Calculations on TiCoPtGa (#119) (pressurized to 8 GPa) with r2SCAN (remark: without LO-TO splitting) yield a highest optical phonon frequency at Γ of 307 cm⁻¹.

Calculations on Sc₅YN₆ (#10) with r2SCAN yield an average distance from the Y site to its 6 nearest neighbors of 2.346 angstrom.

With AM05, we obtain for ScZr₃Ge₂ (#115) a formation enthalpy of -0.70 eV/atom.

Calculations on Y₂InN (#194) with vdW-DF2 yield a density of states N(E) averaged over approximately EF ± 0.2 eV of 0.573 states/eV per atom.

Calculations on Pb₄CdS₃Se₂ (#107) ((110) plane strained biaxially by +1.5%) with HSE06 (remark: without LO-TO splitting) yield a highest optical phonon frequency at Γ of 227 cm⁻¹.

Calculations on Ag₂AlSn (#123) with SCAN+rVV10 (remark: doubtful) yield an average band velocity magnitude at EF of 11.34 10⁵ m/s.

Calculations on cubic perovskite rubidium magnesium trichloride with r2SCAN yield a static k value of 8.5.

Calculations on Ta₃CN₂ (#189) with PBEsol yield a volume of 10.8 Å^3/atom.